Within LAK + Landauer transport, Al at the Σ7(321)[1̄11] symmetric tilt GB in fcc Ir (dopant on Ir site, 1.21 dopant atoms/nm²) (remark: the same calculation in r2SCAN missed its lab check on pure metals' clean boundaries; may not be converged) is found to have a specific resistance added to the clean boundary's of 0.019 fΩ m², a specific resistance of 0.835 fΩ m², a mean electron reflection probability of 62.2 % and a Landauer conductance per area of 0.7448 ×10¹⁵ S/m².

Within PBEsol with spin–orbit coupling + Landauer transport, O at the Σ9 (114)[1-10] symmetric tilt grain boundary in bcc W (interstitial, 1.17 solute atoms per nm²) (remark: the same calculation in r2SCAN missed its lab check on pure metals' clean boundaries; may not be converged) is found to have a specific resistance added to the clean boundary's of -0.010 fΩ m², a specific resistance of 1.59 fΩ m², a mean electron reflection probability of 56.2 % and a Landauer conductance per area of 0.3532 ×10¹⁵ S/m².

the Ru-decorated Σ3(112)/[11̄0] STGB in fcc-Rh (dopant on Rh site, 1.41 dopant atoms/nm²) was studied in LAK + Landauer transport (remark: the same calculation in r2SCAN missed its lab check on pure metals' clean boundaries; the solute hardly binds there; the solute's site lies off the boundary plane; may not be converged), where its specific resistance added to the clean boundary's equals 0.012 fΩ m², its specific resistance equals 0.359 fΩ m², its mean electron reflection probability equals 45.6 % and its Landauer conductance per area equals 1.269 ×10¹⁵ S/m².

the Σ7(321)[1̄11] symmetric tilt GB of CsCl-type RuAl with P replacing Ru (3.0 at/nm² of solute) was studied in PBEsol + Landauer transport (remark: the same calculation in r2SCAN missed its lab check on pure metals' clean boundaries; the solute changed the boundary's structure; may not be converged), where its specific resistance added to the clean boundary's equals 0.5 fΩ m², its specific resistance equals 1.57 fΩ m², its mean electron reflection probability equals 68.2 % and its Landauer conductance per area equals 0.4350 ×10¹⁵ S/m².

titanium substituted for nickel at the (111) twin boundary in MnP-structured NiSi (0.88 at/nm² of solute) was studied in r²SCAN + Landauer transport (remark: this method missed its lab check on pure metals' clean boundaries; may not be converged), where its specific resistance added to the clean boundary's equals 0.18 fΩ m², its specific resistance equals 1.73 fΩ m², its mean electron reflection probability equals 51.5 % and its Landauer conductance per area equals 0.2971 ×10¹⁵ S/m².

the Σ7(321)[1̄11] symmetric tilt GB of CsCl-type NiAl with Ti replacing Al (1.09 at/nm² of solute) was studied in PBEsol + Landauer transport (remark: the same calculation in r2SCAN missed its lab check on pure metals' clean boundaries; may not be converged), where its specific resistance added to the clean boundary's equals 0.151 fΩ m², its specific resistance equals 0.860 fΩ m², its mean electron reflection probability equals 47.4 % and its Landauer conductance per area equals 0.5511 ×10¹⁵ S/m².

Within PBEsol + Landauer transport, Sn at the Σ7 (0001) twist grain boundary in hcp Ru (substituting for Ru, 2.26 solute atoms per nm²) (remark: the same calculation in r2SCAN missed its lab check on pure metals' clean boundaries; the solute changed the boundary's structure; may not be converged) is found to have a specific resistance added to the clean boundary's of 0.314 fΩ m², a specific resistance of 0.939 fΩ m², a mean electron reflection probability of 61.2 % and a Landauer conductance per area of 0.6511 ×10¹⁵ S/m².

Mg at the Σ19 (331)[1-10] symmetric tilt grain boundary in fcc Al (substituting for Al, 5.75 solute atoms per nm²) was studied in LAK + Landauer transport (remark: the same calculation in r2SCAN missed its lab check on pure metals' clean boundaries; may not be converged), where its specific resistance added to the clean boundary's equals 0.122 fΩ m², its specific resistance equals 0.504 fΩ m², its mean electron reflection probability equals 40.4 % and its Landauer conductance per area equals 0.8005 ×10¹⁵ S/m².

Within PBEsol + Landauer transport, Al at the Σ17 (530)[001] symmetric tilt grain boundary in bcc Mo (substituting for Mo, 1.15 solute atoms per nm²) (remark: the same calculation in r2SCAN missed its lab check on pure metals' clean boundaries; may not be converged) is found to have a specific resistance added to the clean boundary's of 0.109 fΩ m², a specific resistance of 0.920 fΩ m², a mean electron reflection probability of 53.2 % and a Landauer conductance per area of 0.5787 ×10¹⁵ S/m².

Within r²SCAN + Landauer transport, Ru_Al substitutional defect at the θ-CuAl₂ (211) twin interface (2.71 at/nm² of solute) (remark: this method missed its lab check on pure metals' clean boundaries; may include another fault beside the boundary; may not be converged) is found to have a specific resistance added to the clean boundary's of 0.467 fΩ m², a specific resistance of 1.38 fΩ m², a mean electron reflection probability of 56.8 % and a Landauer conductance per area of 0.4110 ×10¹⁵ S/m².